Simulation summary

With PBEsol+DMFT, we obtain for the (10-10) surface of Mg3Y3RhPd2 (space group P-62m) (12.6 Å film) a theoretical band gap E<sub>g</sub> of 0.00 eV.

With WC, we obtain for the (010) surface of Rb<sub>5</sub>ClI<sub>4</sub> (space group Immm) (10.8 Å film) an ionization potential of 5.18 eV.

Calculations on the (11-20) surface of MgSc4AgZn2 (space group R-3m) (7.2 Å film) with r²SCAN yield an E<sub>vac</sub> − E<sub>F</sub> of 3.91 eV.

Calculations on Co substituting for Si in NiSi (space group Pmmn) (6.25% Co) with GGA-PBEsol yield a lattice constant a of 2.903 angstrom, a b of 3.271 angstrom, a length of lattice vector c of 4.713 angstrom, an average bond length at the dopant site (6 nearest neighbors) of 2.439 angstrom and a volumetric strain based on volume per atom of -1.124 %.

With r2SCAN+D3(BJ)-ATM, we obtain for the (001) surface of Rh<sub>4</sub>InSe<sub>8</sub> (rhodium indium selenide) (space group F-43m) (10.5 Å film) an E<sub>vac</sub> − E<sub>F</sub> of 5.41 eV.

With r²SCAN, we obtain for a bromine dopant on a tellurium site (Br<sub>Te</sub>) (3-fold site) in AsTe<sub>2</sub> (space group C2/m) (1 in 24) (remark: doubtful: the cell's symmetry or starting geometry may have kept it from a lower structure) a substitution energy E<sub>sub</sub> of -0.90 eV.

With PBEsol+DMFT, we obtain for a tungsten dopant on a titanium site (W<sub>Ti</sub>) in γ′-TiCo<sub>3</sub> (1 in 8) a largest persistent d-electron local moment in the paramagnet of 0.289 μ_B and a largest instantaneous d-shell magnetic moment of 1.614 μ_B.

With HSE, we obtain for the (110) surface of CaLaInGa (space group F-43m) (10.7 Å film) (remark: doubtful) a density of states N(E) averaged over approximately E<sub>F</sub> ± 0.2 eV of 0.418 states/eV per atom.

With r2SCAN+SOC, we obtain for the (10-10) surface of Rh<sub>2</sub>In<sub>2</sub>Sn intermetallic (space group P-3m1) (3.8 Å film) (remark: doubtful) a density of states N(E) averaged over approximately E<sub>F</sub> ± 0.2 eV of 0.678 states/eV per atom.

With HSE, we obtain for In<sub>6</sub>SeS (space group P2/m) a density of states N(E) averaged over approximately E<sub>F</sub> ± 0.4 eV of 0.321 states/eV per atom and a ΔE<sub>mix</sub> vs. R-3m In<sub>3</sub>Se and R-3m In<sub>3</sub>S of 2.984 meV atom⁻¹.

With GGA-PBEsol, we obtain for the (100) surface of CuNb<sub>2</sub>O<sub>6</sub> (copper niobium oxide) (space group P-1) (14.6 Å film) (remark: not the ground state) an E<sub>vac</sub> − E<sub>CBM</sub> of 5.58 eV.

With r²SCAN, we obtain for PtNiCu<sub>2</sub> intermetallic (space group P4mm) (remark: doubtful) a bulk modulus B<sub>0</sub> of 192 GPa.

With HSE, we obtain for an aluminum dopant on a gallium site (Al<sub>Ga</sub>) (site 2 of 5) in Rh<sub>3</sub>Ga<sub>5</sub> intermetallic (space group P-1) (1 in 20) a density of states N(E) averaged over approximately E<sub>F</sub> ± 0.4 eV of 0.198 states/eV per atom.

Calculations on neutral antisite germanium on the titanium sublattice (Ge<sub>Ti</sub>) (8-fold site) in Zr<sub>5</sub>Ti<sub>5</sub>Ge<sub>6</sub> (zirconium titanium germanide) (space group Amm2) (32-atom cell, from the pure elements) with DFT-LDA (remark: doubtful: it includes the strain energy of another functional's geometry) yield an energy of formation of 1.92 eV.

Calculations on the (100) surface of BaAlSiF (space group P4/nmm) (16.8 Å film) with HISS yield a theoretical band gap E<sub>g</sub> of 0.27 eV.

Calculations on Ni<sub>2</sub>CuAl<sub>4</sub> intermetallic (space group Amm2) with DFT-LDA yield a theoretical band gap E<sub>g</sub> of 0.00 eV.

Calculations on a neutral tin-site vacancy (V<sub>Sn</sub>) (site 1 of 4) in a sheet of MgSn<sub>4</sub>ZnO<sub>6</sub> (magnesium tin zinc oxide) (36-atom cell, from the pure elements) with HSE yield an energy of formation of 2.77 eV.

With r2SCAN+SOC, we obtain for the (001) surface of LaPtGe<sub>2</sub> (lanthanum platinum germanide) (space group Cmcm) (4.4 Å film) a density of states N(E) averaged over approximately E<sub>F</sub> ± 0.2 eV of 0.816 states/eV per atom.

With r2SCAN+SOC, we obtain for the (100) surface of BeZnSn<sub>2</sub>As<sub>4</sub> (beryllium zinc tin arsenide) (space group I-4) (14.3 Å film) (remark: doubtful: it includes the strain energy of another functional's geometry) a surface energy per unit area of 0.87 J m⁻².

Calculations on a sheet of CaMgP<sub>2</sub>Se<sub>6</sub> (space group R3) (1 layer) with HSE06+D3 yield a theoretical E<sub>g</sub>^dir of 3.176 eV.

With optB88-vdW, we obtain for half-Heusler HfIrAs a cell volume per atom of 19.4 Å³/atom.

With PET-OMat-S (machine-learned potential), we obtain for Ru<sub>4</sub>AuAl<sub>5</sub> intermetallic (space group P4/mmm) a bulk modulus B<sub>0</sub> of 175 GPa.

Calculations on a lanthanum dopant on an yttrium site (La<sub>Y</sub>) in YAu<sub>8</sub>Al<sub>2</sub> intermetallic (space group C2/m) (1 in 4) with HSE yield a density of states N(E) averaged over approximately E<sub>F</sub> ± 0.4 eV of 0.240 states/eV per atom.

With HSE, we obtain for the (010) surface of In<sub>2</sub>Al<sub>3</sub>As<sub>5</sub> (indium aluminum arsenide) (space group Cm) (6.2 Å film) an ionization potential of 5.63 eV.